[r2SCAN meta-GGA] hexagonal V₂Ti₃As₃ [P6₃/mcm, No. 193]: average Bader volume of Ti = 11.8 Å3, average Bader volume of V = 10.8 Å3, average Bader volume of As = 20.8 Å3
[r²SCAN+rVV10] rhombohedral Al₂NiSe₄ [R3̄m, No. 166]: energy above hull (E_hull) = 9 meV per atom, cohesive energy = 4.12 eV atom⁻¹, calculated density = 4.52 g/cm3
[r²SCAN+rVV10 shifted to the HSE06 gap] tetragonal MnPb₄S₅ [I4, No. 79]: RI (long-wavelength limit) = 3.37, high-frequency dielectric constant = 11.3, n at 589 nm = 4.18, birefringence in the long-wavelength limit = 0.010, birefringence (λ = 589 nm) = 0.079, threshold energy for direct absorption of 1 per micrometer = 1.66 eV
[r²SCAN shifted to the HSE06 gap] tetragonal Cu₂CaF₈ [I422, No. 97]: RI (long-wavelength limit) = 1.63, high-frequency dielectric constant = 2.66, n at 589 nm = 1.67, birefringence in the long-wavelength limit = 0.133, birefringence (λ = 589 nm) = 0.148, νd = 22
[r2SCAN meta-GGA] monoclinic PtCd₂Na₃O₆ [C2/m, No. 12]: Cd 4d projected DOS at the Fermi level (states/eV per Cd atom) = 0.064, Pt 5d projected DOS at the Fermi level (states/eV per Pt atom) = 1.48, O 2p projected DOS at the Fermi level (states/eV per O atom) = 0.46
[r²SCAN+rVV10] monoclinic Na₂Mg₂(C₂O₄)₃·2H₂O [P2₁/c, No. 14]: H–O nearest-neighbor distance = 0.98 Å, C–O nearest-neighbor distance = 1.25 Å, Mg–O nearest-neighbor distance = 2.04 Å, Na–O nearest-neighbor distance = 2.29 Å
[r2SCAN meta-GGA] tetragonal TiHfMg [P4/nmm, No. 129]: stiffness coefficient c11 = 160 GPa, stiffness coefficient c12 = 3.6 GPa, stiffness coefficient c13 = 36.1 GPa, stiffness coefficient c33 = 124 GPa, stiffness coefficient c44 = 58.5 GPa, stiffness coefficient c66 = 9.7 GPa
[r²SCAN+rVV10] trigonal U₂SrS₆ [P3̄1m, No. 162]: S NQCC (absolute value) = 0.729 MHz, highest zero-field quadrupole resonance frequency of the S nuclei = 0.369 MHz
[r2SCAN meta-GGA] hexagonal Sn₃Rh₉Y₃As₂ [P6̄2m, No. 189]: worst-axis ρ0λ = 52.8 ×10⁻¹⁶ Ω m²
[HSE06 hybrid DFT] hexagonal SnCoCeH₂ [P6₃/mmc, No. 194]: computed energy band gap = 0.00 eV
[r2SCAN meta-GGA] Sr3Cu4Zn4 [Immm]: energy width ΔE of the hyperbolic window = 0.00 eV, average interband ε₂ between 800 and 2500 nm = 35
[r2SCAN meta-GGA] orthorhombic NiMnLa₂Si₄ [Amm2, No. 38]: electronic density of states at the Fermi level N(EF) = 0.42 per eV per atom
[r²SCAN+rVV10] monoclinic Cu₂KIBrCl [P2₁/m, No. 11]: E_form = -0.94 eV atom⁻¹
[r2SCAN meta-GGA] TiFeRuGe [F-43m]: CBM effective mass = 1.70 mₑ
[r2SCAN meta-GGA] orthorhombic In₃CuNi [Imma, No. 74]: R(450 nm) = 58 %, R(550 nm) = 58 %, R(633 nm) = 63 %, R(650 nm) = 64 %
[r2SCAN meta-GGA] orthorhombic VRhCuS₄ [Imma, No. 74]: worst-axis ρ0λ = 50.7 ×10⁻¹⁶ Ω m², spin polarization of the current = 51 %
[r²SCAN+U shifted to the HSE06 gap] V3O4F2 [P-1]: RI (long-wavelength limit) = 2.51, high-frequency dielectric constant = 6.28, n at 589 nm = 3.18, birefringence in the long-wavelength limit = 0.584, birefringence (λ = 589 nm) = 1.320, threshold energy for direct absorption of 1 per micrometer = 1.79 eV
[HSE06 hybrid DFT] monoclinic Tl₃AtF₂ [P2₁/m, No. 11]: computed energy band gap = 2.76 eV
[r2SCAN meta-GGA] trigonal BaSiTeO₆ [P3̄1c, No. 163]: average QTAIM charge of Ba = 1.71 e, average QTAIM charge of Si = 3.31 e, average QTAIM charge of Te = 3.42 e, average QTAIM charge of O = -1.41 e
[r2SCAN meta-GGA] orthorhombic RhPd₂Te₂ [Ibam, No. 72]: interband imaginary permittivity ε″ at 0.5 eV = 55, interband imaginary permittivity ε″ at 0.75 eV = 38, interband imaginary permittivity ε″ at 1 eV = 29, interband imaginary permittivity ε″ at 1.25 eV = 28, interband imaginary permittivity ε″ at 1.5 eV = 26, interband imaginary permittivity ε″ at 2 eV = 23
[r2SCAN meta-GGA] orthorhombic FeCr₅ [Cmmm, No. 65]: electronic density of states at the Fermi level N(EF) = 0.18 per eV per atom
[r²SCAN + spin-orbit coupling] monoclinic Zn₂KAsH₂ [P2₁/m, No. 11]: VB spin splitting = 0.00 meV, valence-band spin-splitting coefficient α = 0.00 eV Å, conduction-electron spin splitting = 0.00 meV, conduction band spin splitting parameter αc = 0.00 eV Å
[r2SCAN meta-GGA] tetragonal Al₂BeS₄ [I4̄2m, No. 121]: basal-plane hole effective mass = 2.1 mₑ, hole mass parallel to the c-axis = 2.5 mₑ
[r2SCAN meta-GGA] Cr4Al13Ge4 [F-43m]: germanium 4p occupation number per atom = 2.9, germanium 4p band centre (filled states only, Fermi level at zero) = -4.28 eV